Computed values

Within DFT (r2SCAN), OsNbO4 [Pnc2, No. 30] is found to have a total magnetic moment per atom of 0.00 Bohr magnetons per atom.
tellurobismuthite (Bi2Te3) was studied in rev-vdW-DF2, where its total magnetic moment per atom equals 0.00 Bohr magnetons per atom.
Within DFT (r2SCAN), ScNbN2 [P6_3/mmc, No. 194] is found to have a total magnetic moment per atom of 0.00 Bohr magnetons per atom.
Mn2InF5 [P2_1, No. 4] was studied in r²SCAN+U, where its total magnetic moment per atom equals 0.00 Bohr magnetons per atom.
Cr2TiGeSe6 [Fdd2, No. 43] was studied in DFT (r2SCAN), where its total magnetic moment per atom equals 0.60 Bohr magnetons per atom.
IrSe2 [P-3m1, No. 164] was studied in DFT (r2SCAN), where its total magnetic moment per atom equals 0.00 Bohr magnetons per atom.
Within r²SCAN+rVV10, ScSn3Bi5 [P1, No. 1] is found to have a total magnetic moment per atom of 0.00 Bohr magnetons per atom.
Within DFT (r2SCAN), V4Mn3C2 [I4/mmm, No. 139] is found to have a total magnetic moment per atom of 0.45 Bohr magnetons per atom.
SrW5Ge3 [P2_1/m, No. 11] was studied in DFT (r2SCAN), where its total magnetic moment per atom equals 0.00 Bohr magnetons per atom.
CrPdGe [P-62m, No. 189] was studied in DFT (r2SCAN), where its total magnetic moment per atom equals 0.00 Bohr magnetons per atom.
BaBe(CO3)2 [C2] was studied in hybrid DFT (HSE06), where its total magnetic moment per atom equals 0.00 Bohr magnetons per atom.
Within DFT (r2SCAN), BaAlRhO4 [P3, No. 143] (remark: the magnetic order is undecided) is found to have a total magnetic moment per atom of 0.00 Bohr magnetons per atom.
PbZn(OH)6 [R-3, No. 148] was studied in r²SCAN+rVV10, where its total magnetic moment per atom equals 0.00 Bohr magnetons per atom.
K36CrAg17Sb18 [P-1] was studied in DFT (r2SCAN) (remark: the magnetic order is undecided), where its total magnetic moment per atom equals 0.07 Bohr magnetons per atom.
Within r²SCAN+rVV10, PoBr3 [P-1, No. 2] is found to have a total magnetic moment per atom of 0.00 Bohr magnetons per atom.
Within r²SCAN+rVV10, NiCoTe3 [P-31m, No. 162] (remark: the magnetic order is undecided) is found to have a total magnetic moment per atom of 0.00 Bohr magnetons per atom.